Calculated properties

Compound & System & Method & Remark & Stable charge with the Fermi level at the VBM of 4H-SiC [e] & Stable charge with the Fermi level at the CBM of 4H-SiC [e] \\
\hline
H interstitial (H_i) near the interface, nitrided SiO2 on 4H-SiC polar faces & 1.0 Å into the 4H-SiC from interface 1, the Si face, (0001), of 4H-SiC against nitrided SiO2, bonded to 1 C + 1 Si at charge +1, bonded to 2 Si at charge -1 & HISS & one site in one model; shallow levels aren't counted; its depth differs with its charge & 1 & -1 \\